First-principles data

| formula | space group | case | theory | remark | result |
|---|---|---|---|---|---|
| MoS2 doped to 10^19.5 cm⁻³ with niobium and grown at 1100 °C with the anion chemical potential a fraction 1 of the way from the anion-poor to the anion-rich limit | - | - | Our DFT code (r2SCAN) | - | log10 of the free hole concentration p in cm⁻³ 19.04; acceptor ionization energy EA 0.0980 eV; μ − μ_sat -0.763 eV |
| ScWReO8 | P3m1, no. 156 | - | DFT (r2SCAN) | - | effective hole mass mh* along the direction of largest mass 10.48 m₀; energy separation to the next band at the valence band maximum 0.15 eV; minimum energy separation to the next conduction band for states near the CBM 0.00 eV; minimum energy spacing between the highest and second-highest valence bands near the band edge 0.00 eV |
| BaGaSiH | P3m1, no. 156 | - | DFT (r2SCAN) | - | density 4.72 g/cm³; formation energy with respect to competing phases -10 meV/atom; cohesive energy 3.50 eV atom⁻¹ |
| Si, doped with 10^20.25 cm⁻³ Ga, grown at 900 °C | - | - | VASP (PBEsol) | - | log10 of the free hole concentration p in cm⁻³ 20.25; acceptor ionization energy EA 0.0362 eV; log10 of the compensating charge density in cm⁻³ 14.42 |
| V3AlH | Pm-3m, no. 221 | - | r2SCAN+rVV10 | - | net spin moment 0.00 μB per atom |
| YHCl | R-3m, no. 166 | - | r2SCAN+rVV10 | - | net spin moment 0.00 μB per atom |
| Rb2ScInO4 | P2/m | - | hybrid DFT (HSE06) | - | calculated energy gap 4.37 eV |
| CuGeI3 | Pm, no. 6 | - | r2SCAN+rVV10 | - | volume 32.2 Å^3/atom |
| PaOsSi3 | I4mm, no. 107 | - | DFT (r2SCAN) | - | net spin moment 0.00 μB per atom |
| H2N–Si(μ-O)Si(NH)–F dimer structure subjected to −1.7% strain | - | - | VASP (PBE, half hole) | - | ΔEB(Si 2p) of the left atom 1.54 eV; Si 2p core-level shift of the right atom 2.17 eV |
| RbYS2 | P-3m1 | - | r2SCAN+rVV10 | - | net spin moment 0.00 μB per atom |
| HfO2: monoclinic HfO2 with 2 Al and 2 H added, and 2 Hf and 1 O removed, in charge state +2, structure 42f2a7 | - | - | Our DFT code (PBEsol) | - | energy difference ΔE with respect to the starting configuration 0.07 eV |
| LaCuBi2 | Cmcm, no. 63 | - | DFT (r2SCAN) | - | density 8.80 g/cm³; formation energy with respect to competing phases 219 meV/atom; cohesive energy 3.53 eV atom⁻¹; density of states at the Fermi energy 0.51 per eV per atom |
| Y2O2(SeO3) | P-1, no. 2 | (001) face | G0W0@r2SCAN, with the vacuum from r2SCAN | - | ionization energy (G0W0) 7.41 eV; E_vac − E_CBM (G_0W_0) 1.08 eV |
| CaAuAl | Pnma, no. 62 | - | DFT (PBE) | - | density 6.74 g/cm³; formation energy with respect to competing phases -51 meV/atom; cohesive energy 3.50 eV atom⁻¹; density of states at the Fermi energy 0.38 per eV per atom |
| ThRhSi3(100) slab | I4mm, no. 107 | - | RPBE | - | DFT-RPBE adsorption energy E_ads of H 0.10 eV; adsorption energy of CH3 calculated with the RPBE functional 0.54 eV; E_ads(H) − E_ads(CH3) (RPBE) -0.43 eV |
| WS2 doped to 10^18.4 cm⁻³ with niobium and grown at 900 °C with the anion chemical potential a fraction 0 of the way from the anion-poor to the anion-rich limit | - | - | HSE06 defect energies in mass action | an upper limit | log10 of the compensating charge density in cm⁻³ 12 |
| Ca3O2(OH)2 | R-3m, no. 166 | - | hybrid DFT (HSE06) | - | calculated energy gap 5.94 eV |
| Au2ScGaO4 | P2/m, no. 10 | - | hybrid DFT (HSE06) | - | calculated smallest direct gap 2.05 eV |
| ZrN on 1.8 nm HfO2 and 0.7 nm SiO2, oxygen plane with 3 vacant, contact plane with 4 vacant | - | - | Our DFT code (LDA) | - | threshold gate voltage -0.0626 V; channel sheet carrier density 12.2 10¹²/cm²; Φm,eff 4.14 eV; interface separation work (W_sep) 9.23 J/m^2 |
| Y2PoO2 | I4/mmm, no. 139 | - | derived from a search for surface states (r2SCAN) | - | semilocal Eg(surface)/Eg(bulk) 94 % |
| 4H-SiC:Al ([Al] = 10^19.2 cm⁻³, growth temperature 1525 °C, anion share 0.8) | - | - | HSE06 defect energies in mass action | - | log10 of the free hole concentration p in cm⁻³ 18.01; log10 of the compensating charge density in cm⁻³ 15.33; μ − μ_sat -0.0546 eV |
| Ba3BiN | P63/mmc, no. 194 | - | r2SCAN+rVV10 | - | formation energy per atom -1.09 eV atom⁻¹ |
| F/Si4/H at 1.5% tensile strain and an electron density of 1.6×10¹³ cm⁻² | - | - | DFT (r2SCAN) | - | bandgap Stark shift 24 meV |